Computed values

Compound & Space group & Case & Functional & Remark & Result \\
\hline
Ru3TaGe2 & - & (101)-oriented film, roughly 11 angstroms thick, using the ordered phase's crystallographic axes, outermost ruthenium atoms replaced by platinum & r2SCAN meta-GGA & - & density of states within about 0.2 eV of the Fermi level 0.422 states/eV per atom \\
BaMg2AuAg & I4mm & (100) surface, 4.5 Å film & mBEEF & doubtful & density of states within about 0.2 eV of the Fermi level 0.484 states/eV per atom \\
hexagonal Mo2CrCN2 & P-6m2, no. 187 & (11-20) face, 8.5 Å thick & BLYP & - & density of states within about 0.2 eV of the Fermi level 0.503 states/eV per atom \\
hexagonal Al3Ni2IrY3 & P-62m, no. 189 & (10-10) face, 18.1 Å thick & DFT-LDA & - & density of states within about 0.2 eV of the Fermi level 0.856 states/eV per atom \\
rhombohedral AlCuRu4Mo2 & R-3m, no. 166 & - & r2SCAN meta-GGA & - & density of states within about 0.2 eV of the Fermi level 0.229 states/eV per atom \\
orthorhombic Nb5Ti & Cmmm, no. 65 & (1 0 0) face, 6.9 Å thick & DFT (PBEsol) & - & density of states within about 0.2 eV of the Fermi level 1.358 states/eV per atom \\
orthorhombic Ga6NiCo5 & Cmmm, no. 65 & (0 1 0) face, 12.0 Å thick & DFT (PBEsol) & - & density of states within about 0.2 eV of the Fermi level 0.559 states/eV per atom; largest spin moment on one atom 0.000 μB \\
MnP-type NiSi & Pnma, no. 62 & - & HSE06 hybrid DFT & - & density of states within about 0.2 eV of the Fermi level 0.180 states/eV per atom \\
YPo & Fm-3m & - & r²SCAN+rVV10 & - & density of states within about 0.2 eV of the Fermi level 0.630 states/eV per atom; mean Fermi velocity 7.395 10⁵ m/s \\
monoclinic GaCuPt4 & C2/m, no. 12 & (1 1 0) face, 10.8 Å thick & r2SCAN meta-GGA & - & density of states within about 0.2 eV of the Fermi level 0.569 states/eV per atom \\
tetragonal Al2Ag2Sr & P4/nmm, no. 129 & - & r²SCAN+SOC & - & density of states within about 0.2 eV of the Fermi level 0.464 states/eV per atom \\
tetragonal AuPd2Ca3 & P4/mmm, no. 123 & (1 1 0) face, 7.4 Å thick & r²SCAN+SOC & - & density of states within about 0.2 eV of the Fermi level 0.324 states/eV per atom \\